First-principles data

Q: What does r2SCAN meta-GGA give for the Σ83 (119)[1-10] symmetric tilt grain boundary in fcc Ir?
A: The shortest Ir-Ir distance is 2.41 Å.